First-principles data

DFT-PBEsol run on CaIrB (space group C2/m, No. 12), substitutional Ta impurity at the Ca site, substituted fraction x = 1/12 finished: ΔE_sub = 1.7 eV